all-electron r2SCAN ΔSCF on r2SCAN+rVV10 geometries run on gaseous neopentane, C atom (bonded to 3 H and C; one of 4 alike), isolated gas-phase molecule finished: shift in C 1s core ionisation energy relative to carbon attached to 4 H in CH4 gas = -0.57 eV
r2SCAN+rVV10//rev-vdW-DF2 run on the reaction Ru(EtCp)(dmpd)* → Ru(cyclo[C(CH2CH3)CCHCHCH])(dmpd)* + H* on Ru(10-15) precovered with 5.9 NH per nm², 1.69 nm² cell, dmpd: 2,4-dimethylpentadienyl (remark: the same calculation in rev-vdW-DF2 missed its lab check on clean surfaces' barriers; the layer rearranges into a higher form than its reference, and a lower one may exist; the search may have missed a lower arrangement of the layer) finished: activation energy from the adsorbed reactant = 0.91 eV, transition-state level on the energy profile, with the gas-phase reactant as zero = -1.47 eV
r2SCAN+rVV10 run on ZnF2(110) + 1 ZnF2 unit, reaction Zn* + 2 F* + 2 H(Me2amd)(g) → Zn(Me2amd)2(g) + 2 HF(g) (Me2amd = N,N'-dimethylacetamidinate) at the added Zn atom (originally bonded to 5 F), cell area 1.65 nm² (remark: this method missed its lab check on which materials etch) finished: overall reaction energy per atom removed = 2.49 eV
r²SCAN run on amorphous In-Ga-Zn oxide (In:Ga:Zn = 1:3:2), O atom (bonded to 1 In and 2 Zn; 3.13 Å from the defect) at interstitial H (charge -1; as H on metal; nearest metals Zn at 1.8 Å, In at 2.0 Å, Zn at 2.0 Å, Ga at 3.1 Å and Zn at 3.6 Å) (remark: such values missed their lab check; a learned potential made the glass; usually not the lowest form at this charge; includes a lasting rearrangement of the glass) finished: NQCC C_Q for ¹⁷O = 6.12 MHz, EFG asymmetry parameter η = 0.32
LC-ωPBE run on unsaturated Ga bond with As_2O back-bonds near the interface of Al2O3 on cation-terminated In0.5Ga0.5As(001), 0.5 Å into the In0.5Ga0.5As from interface 1, the upper cation-terminated (001) face of In0.5Ga0.5As against Al2O3, total charge 0, reaction: among the atoms of Ga• + NH3, a step that breaks N-H and forms Ga-H and Al-O (remark: one path at one site in one model; a more direct path may be much lower; an end point may not be fully relaxed; the path dips below its end; the products have a lower arrangement; not checked against measurements) finished: E_TS − E_FS = 0.48 eV
r2SCAN+rVV10 run on hydroxylated α-Al2O3(0001), with 15.3 bridging OH per nm², O atom (in C5CrO5; bonded to C; 5.4 Å above the adsorbate-free surface's top heavy atom) of the adsorbed product of the step Cr(CO)6 → Cr(CO)5* + CO, coverage 0.73 per nm² (remark: the product may have lower forms) finished: O-C bond distance = 1.15 Å
LC-ωPBE-D3(BJ)/SMD//B3LYP-D4 run on water attack with Si–N bond rupture, facilitated by H3PO4 in aqueous solution, on SiH-NH at a corner of the Si4(NH)6 cage (a silicon nitride cluster with H on all other corners), 3 additional explicit H₂O, etchant at 1 mol L⁻¹, associative reaction path (remark: this method missed its lab check; the change with temperature is unreliable; rough, as its top isn't a saddle; ωB97M-V's Si-N barriers are far below those from measured etch rates) finished: log10 of the Eyring rate constant per bond (s⁻¹) at 80 °C and 1 M etchant = 10.4, log10 of the Eyring rate constant per bond (s⁻¹) at 160 °C and 1 M etchant = 9.9
r²SCAN run on AlN (space group P63mc), ordered alloy with C on 1 of 8 Al sites, wurtzite structure, neutral Al7CN8 cell of symmetry Cm, in tension along [0001], other stresses relaxed (remark: not checked against measurements; the cell distorts with no load, and only one orientation of that was followed; earlier instabilities weren't tested) finished: ideal strength in tension (first peak of the true stress vs. strain curve) = 32.9 GPa, nominal tensile strain at the stress maximum = 12.5 %, relative change in ideal tensile strength (ITS) compared with the undoped material = -23.0 %
r2SCAN+rVV10 run on CoSi2(001)/Pca2_1-Hf0.5Zr0.5O2(001)/CoSi2(001) junction in short circuit with Si termination of both electrodes, 8 cation planes thick, ordered alloy, fluorite-type CoSi2 strained to fit the film, abrupt single-domain model, polarization counted from cubic fluorite, with 1 O added for each outermost cation at its top interface, polarized away from the top interface, planes counted from the interface that the polarization points away from (remark: not checked against measurements; the electrode is strained by up to 5.1%) finished: mean net Bader charge on the cations of cation layer 1 = 2.67 e, mean net Bader charge on the cations of cation layer 2 = 2.67 e, mean net Bader charge on the cations of cation layer 3 = 2.67 e, mean net Bader charge on the cations of cation layer 4 = 2.67 e, mean net Bader charge on the cations of cation layer 5 = 2.67 e, mean net Bader charge on the cations of cation layer 6 = 2.67 e
r²SCAN run on m-HfO2(-111) fluorinated to 18.3 F atoms/nm², one impact of a neutral 50 eV Ne atom, incident along the surface normal, on a trajectory passing 1.14 Å from the F atom 1.0 Å above the top and 1.30 Å from the Hf atom 0.5 Å below the top, substrate at 0 K, at the moment of maximum force on the projectile (remark: not checked against measurements; one trajectory, not a mean) finished: P.E. w.r.t. the resting slab and a non-interacting projectile = 23.06 eV
rev-vdW-DF2 run on dissociation of adsorbed CH3OH into adsorbed CH2OH and H on the Ir(211) surface precovered with 1.6 MeCp ligands per nm², A = 1.82 nm² (remark: this method missed its lab check on clean surfaces' barriers) finished: activation energy from the adsorbed reactant = 0.60 eV, E_a,rev (from separately adsorbed products) = 1.27 eV
HSE06 on r2SCAN geometries run on low-density amorphous structure of InGaZnO4 at 4.75 grams per cubic centimetre, O atom (neighbours Zn at 1.91 Å (which has 4 O), Ga at 1.92 Å (4 O), In at 2.11 Å (3 O); 2.08 Å from the defect) at an O vacancy with one H 4.1 Å away (charge 0; as H on metal; the missing O was bonded to 1 In and 2 Ga; the metals nearest to the vacant site are In at 1.7 Å, Ga at 2.3 Å, Zn at 2.3 Å, Zn at 3.8 Å and Ga at 3.8 Å) (remark: a learned potential made the glass; this form is never the stable one in HSE06) finished: s-like net spin within the atom's PAW radius = 0.010 electrons, p spin population ρ_p inside the atom's PAW sphere = 0.070 electrons
r2SCAN-D4//rev-vdW-DF2 run on solid Mo(C11H19N2)2(NtBu)Cl2 (C11H19N2 has SMILES CC(C)(C)c1cc(C(C)(C)C)[n-]n1), molecular crystal, P21/c, Z = 4 (primitive cell), ordered model of the disordered structure (remark: the same calculation in rev-vdW-DF2 missed its lab check on differences between like compounds) finished: energy of sublimation in the static-lattice approximation = 147.9 kJ mol⁻¹, heat of sublimation at 298 K (approximated as static energy − 2RT) = 143.0 kJ mol⁻¹, D4 dispersion correction to the static sublimation energy = 101.6 kJ mol⁻¹
r2SCAN ΔSCF run on amorphous 1:1:4 indium-gallium-zinc oxide, O atom (neighbours Ga at 1.86 Å (which has 3 O), Zn at 1.94 Å (4 O), In at 2.05 Å (6 O); 3.19 Å from the defect) at an O vacancy holding one H (charge -1; as H on metal; the missing O was bonded to 1 Ga and 2 Zn; nearest metals Zn at 1.4 Å, Ga at 1.8 Å, Zn at 2.0 Å, Zn at 3.4 Å and In at 3.6 Å) (remark: not checked against measurements; a learned potential made the glass; it may ionize in a larger cell; metals trap two of the electrons, and in HSE06 such forms are almost never as stable as charge +1; without the cell's charged background, about 0.2 eV higher per unit of positive charge) finished: ΔBE(O 1s) relative to the O mean in the defect-free film = -0.82 eV
LAK on r2SCAN geometries run on amorphous indium zinc oxide with an atomic In:Zn ratio of 1:3, In atom (bonded to 6 O; 3.94 Å from the defect) at an O vacancy (charge +2; the missing O was bonded to 1 In and 4 Zn; nearest metals Zn at 2.0 Å, Zn at 2.1 Å, Zn at 2.3 Å, In at 2.4 Å and Zn at 3.0 Å) (remark: such values missed their lab check, which had only other elements; a learned potential made the glass; includes a lasting rearrangement of the glass) finished: C_Q(¹¹⁵In) = 98 MHz
optB88-vdW//rev-vdW-DF2 run on C2H2* ⟶ CHC* + H* on the Si-terminated ZrSi2(021) surface (c < a < b) (remark: the same calculation in rev-vdW-DF2 missed its lab check) finished: activation energy from the adsorbed reactant = 0.92 eV, transition-state level on the energy profile, with the gas-phase reactant as zero = -1.54 eV
DD-r2SCAN run on h-BN, N-on-B antisite, net spin moment: 0 μB for charge 0, 1 μB for charge -1 (remark: a lower electronic state was found; the same atoms are lower as another defect; such values missed their lab check) finished: vertical excitation energy from the defect level to the CBM, initial charge state -1 = 3.59 eV, classical (Franck-Condon) emission energy for radiative hole capture at charge -1 = 3.15 eV
RPBE run on Al3Li (space group Pm-3m), interstitial C next to a vacancy of Al, in a hole beside the vacant site (remark: not checked against measurements) finished: E_f − E_f,min for C sites, Al-rich limit bounded by zero native defect formation energy = 0.73 eV, E_f − E_f,min for C sites, Li-rich limit bounded by zero native defect formation energy = 0.61 eV, formation energy above that of the most favorable C site, for chemical potentials at the middle of their allowed range = 0.67 eV
r²SCAN run on bcc Ta, Ta-vacancy-assisted migration of Ta-site Ag, path: the lowest for long-range travel (remark: the same calculation in PBEsol missed its lab check) finished: ΔV_m (> 0 if the migration barrier rises under compression) = 1.6 Å^3, lowest slope of migration energy vs. tensile biaxial strain in the (110) plane among hop orientations = -54 meV/%, dE_m/dε for in-plane biaxial strain, (110) plane (ε > 0 in tension, max. over orientations) = 15 meV/%, strain coefficient of the migration energy under uniaxial tension along [100] = -5 meV/%
r2SCAN+rVV10 run on α-cristobalite SiO2(101) slab bearing 4.9 single silanols (≡Si-OH) per square nanometer of surface, band of the Si-C stretch of CH2 bonded to C and Si (mixed with the symmetric Si-O stretch of O bonded to two Si; skeletal bend at Si bonded to C, two Cl and O; one mode per cell) at the reacting site after the step O-H* + Si(nPr)Cl3 → O-Si(nPr)Cl2* + HCl, simulation cell of 1.6 nm² (remark: the product may have lower forms) finished: bond length averaged over the stretching bonds = 1.841 Å, Cartesian interatomic force constant along the bond = 15.8 eV/Å², share of the assigned vibration in the band = 40 %
r²SCAN run on cubic La2O3, Si-for-O substitution (remark: this charge state isn't settled) finished: minimum Si–O interatomic distance in charge state +6 = 1.63 Å, Δr(Si) from the lattice site, q = +6 = 2.54 Å, minimum Si–O interatomic distance in charge state +5 = 1.64 Å, Δr(Si) from the lattice site, q = +5 = 2.59 Å, minimum Si–O interatomic distance in charge state +4 = 1.69 Å, Δr(Si) from the lattice site, q = +4 = 2.56 Å
r²SCAN run on amorphous indium zinc oxide with an atomic In:Zn ratio of 1:2, Zn atom (neighbours O at 1.98, 2.01 and 2.13 Å; H at 1.66 Å; nearest metal In at 2.72 Å; 1.66 Å from the defect) at an O vacancy with one H 2.5 Å away (charge -1; as H on metal; the missing O was bonded to 1 In and 3 Zn; the metals nearest to the vacant site are In at 1.6 Å, Zn at 1.8 Å, Zn at 1.8 Å, Zn at 2.1 Å and In at 3.4 Å) (remark: not checked against measurements; a learned potential made the glass; it may ionize in a larger cell; metals trap two of the electrons, and in HSE06 such forms are almost never as stable as charge +1; without the cell's charged background, about 0.2 eV higher per unit of positive charge; with the core hole its sign may differ) finished: Zn 1s BE shift (initial state only) vs. mean Zn BE of the defect-free film = 0.76 eV, initial-state ΔBE(Zn 1s) vs. the same atom without the defect = 0.63 eV
r²SCAN run on baddeleyite (ZrO2), C–Y defect pair (C_O–Y_Zr), energetically preferred configuration in each charge state (remark: not checked against measurements) finished: relaxation volume of the defect with charge 0 = 10.2 Å^3
harmonic transition-state theory on rev-vdW-DF2 run on the reaction Cu(hfac)(vtms)* → Cu(CF3C(O)CC(CF3)O)(vtms)* + H* on Cu(111), hfac: hexafluoroacetylacetonate, vtms: vinyltrimethylsilane, SiC5H12 (remark: this method missed its lab check on barriers) finished: base-10 logarithm of the forward reaction rate constant in s⁻¹ at 200 °C = -8.8, base-10 logarithm of the forward reaction rate constant in s⁻¹ at 300 °C = -5.1, base-10 logarithm of the forward reaction rate constant in s⁻¹ at 400 °C = -2.5, base-10 logarithm of the per-site reverse rate constant in s⁻¹ at 300 °C and unit coverages = -1.5, log10 of the reaction probability per incident gas molecule at 300 °C = -12.3